Computed values

formula & symmetry & case & theory & remark & result \\
\hline
NaLi4AuO4 & C2/m & 197Au Mössbauer spectrum & r²SCAN & - & Au Mössbauer ΔEQ 1.95 mm/s; Au-site Vzz 18.3 ×10²¹ V/m²; Au quadrupolar asymmetry parameter ηQ 0.19 \\
RbAu(IO₃)₄ & C2 & - & r²SCAN & - & absolute value of eQV_zz/h at the gold nucleus 178 MHz; highest NQR transition frequency for Au 89.3 MHz \\
Pd(001)/LiTaO₃(112̄0) & - & - & r2SCAN+rVV10 & this method failed a lab check: a work of adhesion's change between two substrates & W_sep 1.01 J m⁻²; metal–substrate work of adhesion Wa (not exceeding 2σ_metal) 1.01 J m⁻²; angle of contact 121 deg \\
Rb3ZrS3 & C2/m & - & r2SCAN+rVV10 shifted to the HSE06 gap & - & absorption threshold for vertical transitions at α = 10 μm⁻¹ 1.53 eV \\
Sr₂ZnN₂ & I4/mmm & Eu atom occupying a Sr lattice site (Eu_Sr), in the growth limit that most favours this defect & r2SCAN with HSE06 band edges & further charges may be stable & E_form at the VBM (q = +2) -0.56 eV; E_form at the VBM (q = +1) -0.80 eV; E_form at the VBM (q = 0) 0.22 eV \\
C₃₈H₃₈O₂ & P1̄ & - & r2SCAN+rVV10 shifted to the HSE06 gap & - & direct contribution to the absorption coefficient at 589 nm 6.8 per μm; ideal PCE at 0.5 μm absorber thickness (direct transitions only) 22.6 % \\
monolayer PtS2 on Cu(100) & - & - & r2SCAN+rVV10 & - & VL shift on addition of the two-dimensional layer 0.579 eV \\
Sc₄Ir₂Ga & R3̄m & - & r²SCAN & - & Ir-site Vzz 3.15 ×10²¹ V/m²; Ir quadrupolar asymmetry parameter ηQ 0.00; absolute value of eQV_zz/h at the iridium nucleus 62.1 MHz; highest NQR transition frequency for Ir 31.1 MHz \\
Ca₂Ir₂Si₂B & C2/m & recoil-free γ-ray resonance absorption by iridium-193 & r²SCAN & - & Ir Mössbauer ΔEQ 1.11 mm/s; Ir-site Vzz 6.30 ×10²¹ V/m²; Ir quadrupolar asymmetry parameter ηQ 0.95 \\
hexagonal GeSb2Te4 & R-3m & Ge migration by the vacancy mechanism, charge: 2, path: the easiest & HSE06 on a learned potential's paths & - & diffusion energy barrier 1.57 eV \\
BaSr2GaO4F & I4/mcm & V on Ga's site & DD-RSH-CAM & - & transition level ε(-/0) measured down from the CBM 1.14 eV \\
Mo₈Mn & I4/mmm & - & r2SCAN + spin-orbit coupling & - & manganese orbital moment m_orb for S ∥ c 0.029 μ_B; local orbital moment on Mn for spin quantisation along the a axis 0.026 μ_B \\
tetragonal SrTiO₃ & - & Ni atom occupying a Ti lattice site (Ni_Ti), in the growth limit that most favours this defect & r2SCAN with HSE06 band edges & further charges may be stable; By its imaginary polar vibration the perfect crystal would distort at 0 K, and these numbers are for the undistorted form & E_form (EF at midgap) 0.22 eV \\
FeCoPdPt & I4̄m2 & - & r²SCAN & - & Pt-site Vzz 3.83 ×10²¹ V/m²; Pt quadrupolar asymmetry parameter ηQ 0.00 \\
LaAuBi & C2/m & recoil-free γ-ray resonance absorption by gold-197 & r2SCAN+rVV10 & - & Au Mössbauer ΔEQ 2.11 mm/s; Au-site Vzz 19.7 ×10²¹ V/m²; Au quadrupolar asymmetry parameter ηQ 0.23 \\
Ba₃Ca₂Si₂N₆ & C2/c & free carriers (electrons) & HSE06 + spin-orbit coupling & - & absolute Seebeck coefficient S(T = 300 K) at doping level N = 1e+21 cm⁻³ -22 μV/K \\
Ba2AlIr3O12 & R-3m & - & r²SCAN & - & Al quadrupolar asymmetry parameter ηQ 0.28 \\
La₆Au₂NS & P2₁/c & - & r2SCAN+rVV10 & - & Au-site Vzz 16.2 ×10²¹ V/m²; Au quadrupolar asymmetry parameter ηQ 0.46; absolute value of eQV_zz/h at the gold nucleus 214 MHz; highest NQR transition frequency for Au 111 MHz \\
NbN on Cd2SeTe(110) & - & - & r²SCAN & - & energy per unit interface area 1.13 J m⁻² \\
Bi2Ge2Te5 & R3m & holes & r2SCAN + spin-orbit coupling & The undoped crystal's own electrons and holes change the coefficient by 10 μV/K or more up to 10¹⁹ per cm³ at 300 K, up to 10²⁰ at 600 K and up to 10²⁰ at 900 K, and the second set's often at heavier doping and lower temperature too. Those values, of which some even have their sign reversed, hang on the overlap, and on giving electrons and holes the same relaxation time. r2SCAN can close a real gap. HSE06 gives these bands no gap & maximum power factor per unit relaxation time (PF/τ) at 300 K 2.4 ×10¹⁰ W/(m K² s); maximum power factor per unit relaxation time (PF/τ) at 600 K 2.3 ×10¹⁰ W/(m K² s); maximum power factor per unit relaxation time (PF/τ) at 900 K 5.8 ×10¹⁰ W/(m K² s) \\
ScIr₄B₄ & P4₂/nmc & - & r²SCAN & - & Ir-site Vzz -9.69 ×10²¹ V/m²; Ir quadrupolar asymmetry parameter ηQ 0.97 \\
Bi₆HfO₈(PO₄)₂ & C2 & Nb atom occupying a Hf lattice site (Nb_Hf), in the growth limit that most favours this defect & r2SCAN with HSE06 band edges & further charges may be stable & E_form (EF at midgap) -0.47 eV \\
Sr6TaO8 & Fm-3m & - & r²SCAN & - & E_form -3.00 eV atom⁻¹ \\
CeHg₃ & P6₃/mmc & - & r²SCAN & - & electronic density of states at the Fermi level N(EF) 0.68 per eV per atom \\
As₈Te₉ & R3̄m & - & HSE06 + spin-orbit coupling & - & thermopower S (undoped, c direction, 300 K) -86 μV/K; thermopower S (undoped, c direction, 600 K) -45 μV/K \\
hexagonal GaN(0001)A/Tm₂O₂S(0001) interface & - & - & r2SCAN+rVV10 & - & W_sep 2.48 J m⁻²; shortest interatomic distance across the interface 1.90 Å \\
NaFe(SO₄)₂ & C2/m & temperature: 300 K & r2SCAN+U & - & a-axis κph within one 100 nm crystallite 1.6 W/m·K; b-axis κph within one 100 nm crystallite 3.0 W/m·K; grain-interior phonon thermal conductivity parallel to c at 100 nm grain size 1.1 W/m·K \\
CrFeRu₂ & P4/mmm & - & r2SCAN + spin-orbit coupling & - & iron orbital moment m_orb for S ∥ c 0.056 μ_B; ruthenium orbital moment m_orb for S ∥ c 0.029 μ_B; local orbital moment on Fe for spin quantisation along the a axis 0.065 μ_B; local orbital moment on Ru for spin quantisation along the a axis 0.019 μ_B \\
Ru₂MnSn & Fm3̄m & - & r2SCAN + spin-orbit coupling & - & Mn orbital moment for magnetization along [1 1 1̄] 0.033 μ_B; Mn orbital moment for magnetization along [1 1̄ 0] 0.033 μ_B \\
BaMg₂NiGa & P4/mmm & - & r²SCAN & - & absolute value of eQV_zz/h at the magnesium nucleus 17.4 MHz; highest NQR transition frequency for Mg 5.15 MHz; Ni-site Vzz 0.65 ×10²¹ V/m²; Ni quadrupolar asymmetry parameter ηQ 0.00; absolute value of eQV_zz/h at the nickel nucleus 2.56 MHz; highest NQR transition frequency for Ni 1.28 MHz \\
CaZnSi₂N₄ & I4̄ & - & r²SCAN & - & hole polaron effective mass 9.0 m_0 \\
PtCu2Au & P4/mmm & - & r²SCAN & - & Au-site Vzz 7.29 ×10²¹ V/m²; Au quadrupolar asymmetry parameter ηQ 0.00; absolute value of eQV_zz/h at the gold nucleus 96.4 MHz; highest NQR transition frequency for Au 48.2 MHz \\